Computed values

Calculations on a phosphorus atom occupying an aluminum lattice site (P_Al) in wurtzite aluminum nitride (space group P63mc, no. 186) (charge +1, spin 1/2, about Cs symmetry, nucleus: P with 4 N at 1.75 to 1.84 Å, part of the defect and with the most spin) with r2SCAN on HSE06 geometries (remark: this charge is never the stable one; the isotropic part lacks core polarization) yield a ³¹P Fermi contact hyperfine constant of 1087 MHz and a ³¹P anisotropic hyperfine coupling constant b (A∥ = a + 2b) of 114 MHz.
Calculations on the vacancy-vacancy pair (V_In–V_P) in zinc-blende indium phosphide (space group F-43m, no. 216) (charge +1, spin 1/2, about Cs symmetry, nucleus: P with 4 In at 2.55 to 2.57 Å, 4.07 Å from the atom with the most spin) with PBEsol on HSE06 geometries (remark: the isotropic part lacks core polarization; in a test radical the isotropic part was over 25% off the all-electron value) yield a ³¹P Fermi contact hyperfine constant of 24.1 MHz and a ³¹P anisotropic hyperfine coupling constant b (A∥ = a + 2b) of 17.1 MHz.
Calculations on the phosphorus vacancy (V_P) in zinc-blende gallium phosphide (charge +2, spin 1/2, about C3v symmetry, nucleus: P with 4 Ga at 2.35 to 2.37 Å, 5.77 Å from the atom with the most spin, mean of 6 alike) with DD-PBE0 on HSE06 geometries (remark: this charge is never the stable one; the isotropic part lacks core polarization) yield a ³¹P Fermi contact hyperfine constant of 13.8 MHz and a ³¹P anisotropic hyperfine coupling constant b (A∥ = a + 2b) of 1.22 MHz.
With r2SCAN on HSE06 geometries, we obtain for the carbon-phosphorus pair (C_Si–P_Si) in β-silicon nitride (space group P63/m, no. 176) (charge 0, spin 1/2, about C1 symmetry, nucleus: P with 4 N at 1.54 to 1.69 Å, part of the defect, 3.36 Å from the atom with the most spin) (remark: the isotropic part lacks core polarization) a ³¹P Fermi contact hyperfine constant of 6.28 MHz and a ³¹P anisotropic hyperfine coupling constant b (A∥ = a + 2b) of -1.08 MHz.